First-principles data

At the HSE06//r²SCAN+rVV10 level, the removal of one surface atom as SiCl(g) on Cl-passivated Si$_{0.5}$Ge$_{0.5}$(100)-2×1 (1 Cl/dimer atom) at an added O coverage of 19.6 atoms nm⁻² (in-plane supercell area: 1.23 nm2) (remark: not checked against measurements; a rebuilt layer, which a real surface needn't reach; an upper bound; one random arrangement of the alloy) shows an E$_{removal}$ (easiest site found, any ligands from the surface) of 12.76 eV.

According to r²SCAN+rVV10, the removal of one surface atom as SiF(g) on mixed H/F-terminated Si(111), made from the one-H-per-top-Si-atom surface by replacing 2.6 H per nm² with F (in-plane supercell area: 1.15 nm2) (remark: not checked against measurements; an upper bound) has an E$_{removal}$ (easiest site found, any ligands from the surface) of 6.30 eV.

According to r²SCAN+rVV10, the removal of one surface atom as Ag(g) on Cl-covered Ag(111) at a coverage of 6.9 Cl atoms/nm², starting from the clean surface (in-plane supercell area: 0.86 nm2) (remark: not checked against measurements; an upper bound) has an E$_{removal}$ (easiest site found, any ligands from the surface) of 3.22 eV.

At the r²SCAN+rVV10 level, the removal of one surface atom as H2O(g) on hydroxylated monoclinic HfO$_{2}$(001) with 7.6 μ-OH per nm², after adsorbing 7.6 HCl/nm² (in-plane supercell area: 1.05 nm2) (remark: not checked against measurements; an upper bound) shows an E$_{removal}$ (easiest site found, any ligands from the surface) of 1.77 eV.

According to r²SCAN+rVV10, the removal of one surface atom as NO(g) on O-covered TiN(100) at a coverage of 16.8 O atoms/nm², starting from the clean surface (in-plane supercell area: 0.71 nm2) (remark: not checked against measurements; a rebuilt layer, which a real surface needn't reach; an upper bound; the slab may be too thin) has an E$_{removal}$ (easiest site found, any ligands from the surface) of 5.57 eV.

According to rev-vdW-DF2//r²SCAN+rVV10, the removal of one surface atom as RuH2(g) on initially bare RuAl(110), after adsorbing 23.9 H per nm² (1.00 nm² cell) (remark: not checked against measurements; an upper bound; r2SCAN+rVV10's magnetism here may be an artefact) has an E$_{removal}$ (easiest site found, any ligands from the surface) of 6.36 eV.

At the RPBE//r²SCAN+rVV10 level, the removal of one surface atom as AsCl3(g) on Cl-covered GaAs(110) at a coverage of 17.7 Cl atoms/nm², starting from the clean surface (in-plane supercell area: 1.35 nm2) (remark: not checked against measurements; a rebuilt layer, which a real surface needn't reach; an upper bound) shows an E$_{removal}$ (easiest site found, any ligands from the surface) of -1.06 eV.

According to RPBE//r²SCAN+rVV10, the removal of one surface atom as AlF3(g) on HF-adsorbed AlN(10$\bar{1}$0) (surface density 9.7 HF nm⁻², no preadsorbed species) (in-plane supercell area: 0.93 nm2) (remark: not checked against measurements; a rebuilt layer, which a real surface needn't reach; an upper bound) has an E$_{removal}$ (easiest site found, any ligands from the surface) of 1.73 eV.